Simulation summary

ωB97M-V//ωB97X-D3(BJ) gives the gas-phase protolysis NiCp2 + HCOOH → Ni(HCOO)Cp + CpH (remark: this method missed its lab check on activation energies) an activation enthalpy at 298 K relative to the separated reactants on the triplet surface of 68.8 kJ/mol.
ωB97M-V//r²SCAN+rVV10 predicts that MoO2Cl2 adsorbed on a full inhibitor layer of acetic acid (bound by AcOH + OH* → C2H3O2* + H2O; 4.5 per nm²), less one molecule per cell, on hydroxylated monoclinic ZrO2(-111), with 4.5 bridging OH per nm² (1.33 nm² cell) (remark: not checked against measurements; includes a rearrangement of the surface) has an energy of molecular adsorption, with negative values meaning bound of -2.24 eV.
r²SCAN+rVV10 gives a full inhibitor layer of (dimethylamino)trimethylsilane (bound by SiMe3(NMe2) → SiC3H9* + C2H6N*, opening a bond of the surface) on a-SiO2 surface covered with fluorine at 4.1 atoms/nm² (grafting density 0.7 molecules/nm², 1.45 nm² simulation cell) (remark: one edge is a state of the slab's back; one more molecule would fit; one patch of a glass that a learned potential made; sensitive to the site; the slab has a lower form; this layer may not form) a highest occupied state of the slab referenced to the vacuum level of -5.85 eV and a slab CBM vs. vacuum of -1.73 eV.
r2SCAN gives an O atom (bonded to 1 In, 1 Ga and 1 Zn at 1.83 to 2.17 Å) in amorphous InGaZnO4 of low density (4.75 g/cm³) (defect-free, quenched sample 7) (remark: such values missed their lab check; a learned potential made the glass) a ¹⁷O NMR quadrupolar coupling parameter C_Q of 3.62 MHz and a η (EFG) of 0.84.